Compound; Symmetry; System; Theory; Remark; Result
HfZrO4; Pc; Si on Hf's site, net spin 1 μB at charge +1 and 0 μB at charge 0; HISS; "it has rearranged away from the named sites; such values missed their lab check"; photon energy of vertical emission on electron capture at charge +1, if radiative 3.25 eV
the aqueous cleavage of the Si-O bond of SiF3-OSiF3 (a cluster model of SiO2) by H3PO4; -; 3 further explicit waters, etchant at 1 mol/L, associative path; ωB97M-V/SMD//B3LYP-D4; this method missed its lab check; "ΔG‡ at 25 °C (maximum rise in G from the reactants or any prior minimum) 39.6 kJ/mol; log₁₀(k_TST/s⁻¹) per bond (25 °C, [etchant] = 1 M) 5.8; log10 of the dilute-limit bimolecular TST rate constant per bond in M⁻¹ s⁻¹ at 25 °C 7.3"
silicon; -; silicon self-interstitial (Si_i), spin magnetic moments of 0 and 1 μB in charge states +2 and +1, respectively; HSE06 + one-dimensional multiphonon theory; "one charge is never the lowest (negative U); such values missed their lab check badly, and real capture can be far faster"; "σp (direct multiphonon, 300 K, q = +1) 4e-18 cm²; σp (direct multiphonon, 150 K, q = +1) 3.6e-19 cm²; σp (direct multiphonon, 450 K, q = +1) 1.2e-17 cm²; direct multiphonon hole capture coefficient at 300 K for the defect in charge state +1 6.2e-11 cm³/s; Ea of the hole-capture cross-section σp(T) around 300 K (initial charge state q = +1) 0.08 eV"
hydroxylated m-HfO2(-111) (2.3 terminal OH, 2.3 bridging OH and 2.3 H2O per nm²); -; reaction O-H* + InMe3 → O-InMe2* + CH4 (first ligand exchange), cell cross-section 1.31 nm² parallel to the surface; HSE06-D3(BJ)//r2SCAN+rVV10; "not checked against measurements; other bonds change too"; adsorption energy prior to reaction, negative for binding -1.14 eV
iron cluster containing 4 atoms, supported on copper(100); -; best structure from the search, no reaction with the substrate; RPBE; the same calculation in r2SCAN+rVV10 missed its lab check; "Eb = [n E_adatom/slab − E_cluster/slab − (n − 1) E_slab]/n 0.77 eV; ΔE for detaching one adatom to infinite separation on the surface 1.23 eV; formation energy per atom with respect to bulk metal 1.01 eV; cohesive energy per atom of the adsorbed cluster, including its bonding to the surface, vs. free atoms (positive = bound) 3.26 eV; E_2 + E_2 − EN (adsorbed clusters, N the total number of atoms) 1.29 eV"
a-In–Ga–Zn–O with cation ratio In:Ga:Zn = 2:1:3; -; "Zn atom (neighbours O at 1.94, 1.97 and 2.03 Å; H at 1.67 Å; nearest metal Zn at 2.91 Å; 1.67 Å from the defect) at interstitial H (charge -1; as H on metal; nearest metals Zn at 1.7 Å, Ga at 1.8 Å, In at 2.6 Å, Ga at 3.0 Å and Zn at 3.0 Å)"; DFT-r2SCAN; "not checked against measurements; a learned potential made the glass; usually not the lowest form at this charge; without the cell's charged background, about 0.2 eV higher per unit of positive charge; with the core hole its sign may differ"; "Zn 1s binding energy shift in the initial-state approximation, relative to the Zn mean in the pristine film 0.34 eV; ΔEB(Zn 1s, initial state) with respect to the same site in the defect-free cell -0.13 eV"
monoclinic zirconia; P21/c, #14; silicon–hydrogen defect pair (Si_Zr–H_i), charge 0, spin 1/2, about C1 symmetry, nucleus: Si with 3 O at 1.63 to 1.66 Å and 1 Zr at 2.87 Å, part of the defect and with the most spin; DFT-HSE06; "this charge is never the stable one; the isotropic part lacks core polarization"; "²⁹Si principal hyperfine coupling constant (smallest in magnitude) -1003 MHz; ²⁹Si A-tensor principal component of second-largest magnitude -1005 MHz; ²⁹Si principal hyperfine coupling constant of largest magnitude -1172 MHz"
L12 Al3Sc Σ5 (310)[001] symmetric tilt boundary with W replacing Al; -; number of solute atoms per unit GB area = 0.95 nm⁻²; DFT-r2SCAN; not checked against measurements; segregation energy at the most favorable site relative to the corresponding bulk Al3Sc site, negative if segregating -1.50 eV
bixbyite In2O3 exposing an adsorbate-free (111) plane; -; "surface In atom (bonded to 5 O, and to O of the adsorbate; 0.9 Å below the adsorbate-free surface's top heavy atom) beside intact adsorbed MeOH, at a coverage of 0.56/nm²"; PBEsol ΔSCF on r2SCAN+rVV10 geometries; its calibration, in a metal, may not carry over; In 3d5/2 binding energy (referenced to the vacuum level of the adsorbate-free surface, calibrated to one measured line) 449.22 eV
first-formed intermediate in the aqueous reaction of H2PO4⁻ with the SiCN model cluster Si(CH3)2(NH2)-NHSiH3 that breaks the silicon–nitrogen bond; -; "3 further explicit waters, etchant at 1 mol/L, associative path; at this point: adduct"; ωB97M-V/SMD//B3LYP-D4; -; "Wiberg bond index (WBI) for the Si-N bond to the departing group 0.76; IAO charge on the central Si atom 1.57 e; partial charge on the leaving nitrogen from intrinsic atomic orbital analysis -1.15 e; Si-O Wiberg bond order (new bond) 0.50"
amorphous SiO2 with 4.1 OH per nm²; -; "band of the bend of OH bonded to Si (mixed with the motion of the slab's own bonds; the higher in wavenumber of 2 such; one mode per cell) at the reacting site before the step O-H* + SiH2I2 → O-SiH2I* + HI, 1.5 nm² cell"; r2SCAN+rVV10; "such values missed their lab check in r2SCAN+rVV10; one small patch, and a learned potential made the glass; less sure, as it couples to atoms that were held"; harmonic wavenumber 868 cm^-1
formation of CH3O* and H* from CH3OH* on the Ru(0001) slab with Cp preadsorbed at a surface density of 1.9 nm⁻²; -; 1.59 nm² of surface per periodic cell; RPBE//rev-vdW-DF2; the reactant is unbound in this method, so this means little; forward activation barrier from the adsorbed reactant 0.51 eV
a-In-Ga-O (cation ratio In:Ga = 1:2); -; O atom (bonded to 3 In at 2.06 to 2.15 Å), quenched sample no. 5, free of defects; LAK on r2SCAN geometries; "such values missed their lab check; a learned potential made the glass"; ¹⁷O QCC (C_Q) 2.86 MHz
O vacancy near the interface of HfO2/SiO2 on Si(001); -; 0.9 Å into the amorphous HfO2 from interface 3, the second interface of SiO2 with HfO2, at a site bonded to 2 Hf + 1 Si, Fermi level at the VBM of Si, against O2 molecules; DFT-r2SCAN; "one site in one model; not checked against measurements"; "defect formation energy in charge state +1 6.71 eV; defect formation energy in charge state 0 6.22 eV"
titanium carbide; Fm-3m, #225; rhodium diffusing by the vacancy mechanism, occupying the Ti lattice site, associated with a missing Ti atom; RPBE on r2SCAN geometries; "the same calculation in r2SCAN missed its lab check; an upper bound; a lower path may be missing"; activation energy of diffusion at a fixed vacancy concentration 4.35 eV
bare Mo(110); -; "C atom (in C11H10Co2O5; bonded to O and Co, and to 3 Mo of the surface; one of 4 alike) of the adsorbed product of the step CCTBA → CO* + C11H10Co2O5* (CCTBA dissociates at its Co-C bond), coverage 0.89 per nm²"; PBEsol ΔSCF on r2SCAN+rVV10 geometries; "its lab check passed, but had no case like this; the product may have lower forms"; EB(C 1s) (EF = 0, calibrated to one experimental line) 284.92 eV